DFT results

Calculations on a neutral As-on-Ga antisite (site 2 of 3) in Ga3BAs4 (P1) (32-atom cell, from the pure elements) with r²SCAN yield a formation energy E_f of 2.60 eV. With HSE, we obtain for a neutral molybdenum-on-titanium antisite defect (MoTi) (site 3 of 3) in Ti₅MoZn₄ (P4/mmm) (40-atom cell, from the pure elements) (remark: doubtful: it includes the strain energy of another functional's geometry) a formation energy E_f of 0.31 eV. With HSE, we obtain for a neutral niobium vacancy defect (VNb) (site 2 of 5) in Nb₁₂Al₃Sn (Pmmm) (32-atom cell, from the pure elements) (remark: doubtful: it includes the strain energy of another functional's geometry) a formation energy E_f of 2.31 eV. With PET-MAD-S 1.6 (machine-learned potential), we obtain for a neutral platinum vacancy defect (VPt) (7-fold site) in La₃Pt₇Ag₂ (C2/m) (36-atom cell, from the pure elements) a formation energy E_f of 1.79 eV. Calculations on a neutral gold vacancy defect (VAu) (site 1 of 4) in Pd₂Au₈Al (P1̄) (33-atom cell, from the pure elements) with PET-OMAD-S (machine-learned potential) yield a formation energy E_f of 0.86 eV. With GGA-PBEsol, we obtain for a neutral oxygen vacancy defect (VO) (next to 3 Sc and 1 Y) in Y₄Sc₂O₉ (C2/m) (30-atom cell, from the pure elements) a formation energy E_f of 6.27 eV. With GGA-PBEsol, we obtain for a neutral oxygen vacancy defect (VO) (next to 2 Si) in HfSnSi₂O₈ (Cmmm) (24-atom cell, from the pure elements) a formation energy E_f of 6.15 eV. With optB88-vdW, we obtain for neutral fluorine at an interstitial site (Fᵢ) in Hf₃S₅Te (P31m) (27-atom cell, from the pure elements) (remark: doubtful: it includes the strain energy of another functional's geometry) a formation energy E_f of -2.05 eV. Calculations on a neutral Zn vacancy in ScHfRhZn (F-43m) (32-atom cell, from the pure elements) with r²SCAN yield a formation energy E_f of 0.98 eV. With r²SCAN+SOC, we obtain for a neutral Ag vacancy (site 2 of 3) in Sr2Ag4ZnSn3 (P-4m2) (30-atom cell, from the pure elements) a formation energy E_f of 0.75 eV. Calculations on a neutral yttrium vacancy defect (VY) in YGaSe₂ (R3̄m) (28-atom cell, from the pure elements) with HSE (remark: doubtful: it includes the strain energy of another functional's geometry) yield a formation energy E_f of 6.97 eV. With MACE-MPA-0 (machine-learned potential), we obtain for a neutral palladium-on-bismuth antisite defect (PdBi) in Bi₂Pd (Pa3̄) (24-atom cell, Bi-rich) a formation energy E_f of 1.52 eV.